Simulation summary

Task: estimate the DFT-r2SCAN result for orthorhombic LiScAl2O5 [Cmcm].
Answer: density 3.96 g/cc, decomposition energy ΔEd (compound minus competing phases) 81 meV atom⁻¹ and E_coh per atom 6.24 eV per atom

Task: estimate the DFT-r2SCAN result for cubic perovskite rubidium lead trifluoride.
Answer: density 5.26 g/cc, decomposition energy ΔEd (compound minus competing phases) 68 meV atom⁻¹ and E_coh per atom 3.88 eV per atom

Task: estimate the r2SCAN+U+rVV10 result for orthorhombic Ac2NiO4 [Immm].
Answer: density 8.70 g/cc and decomposition energy ΔEd (compound minus competing phases) 143 meV atom⁻¹

Task: estimate the DFT-r2SCAN result for monoclinic Cs2LuAlO4 [P2_1].
Answer: density 5.55 g/cc and E_coh per atom 5.38 eV per atom

Q: What does DFT-PBE give for cubic Li2MgAg [Fm-3m]?
A: The density is 3.49 g/cc, the decomposition energy ΔEd (compound minus competing phases) is 30 meV atom⁻¹, the E_coh per atom is 1.97 eV per atom and the total density of states (TDOS) at EF is 0.40 per eV per atom.

Task: estimate the r2SCAN+rVV10 result for half-Heusler TiPtSn.
Answer: density 10.23 g/cc, decomposition energy ΔEd (compound minus competing phases) -244 meV atom⁻¹ and E_coh per atom 5.77 eV per atom

Q: What does DFT-r2SCAN give for tetragonal TlBI4 [I-4]?
A: The density is 5.16 g/cc, the decomposition energy ΔEd (compound minus competing phases) is 14 meV atom⁻¹ and the E_coh per atom is 2.52 eV per atom.

Task: estimate the DFT-r2SCAN result for tetragonal CsKNi2F6 [P4/mmm].
Answer: density 4.92 g/cc, decomposition energy ΔEd (compound minus competing phases) 30 meV atom⁻¹ and E_coh per atom 4.20 eV per atom

Task: estimate the r2SCAN+U result for monoclinic KMn2F6 [Cm].
Answer: density 2.91 g/cc

Task: estimate the DFT-r2SCAN result for monoclinic SnCl2 (tin(II) chloride) [P2_1/c].
Answer: density 3.25 g/cc, decomposition energy ΔEd (compound minus competing phases) -206 meV atom⁻¹ and E_coh per atom 3.09 eV per atom
In experiments on SnCl2 (Pnma), the cohesive energy is 870.6 kJ/mol (enthalpy of atomisation at 298.15 K). In experiments on SnCl2 (phase not stated), the density is 3.95 g/cm³ (orthorhombic).

Q: What does DFT-PBE give for cubic SmRu [Pm-3m]?
A: The density is 10.01 g/cc, the decomposition energy ΔEd (compound minus competing phases) is 98 meV atom⁻¹ and the total density of states (TDOS) at EF is 0.65 per eV per atom.

Q: What does DFT-r2SCAN give for trigonal KFeMo2O8 [P-3m1]?
A: The density is 3.49 g/cc and the E_coh per atom is 5.37 eV per atom.
Experimentally, KFeMo2O8 (P-3c1) has a density of 3.36 g/cm³ (directly measured density).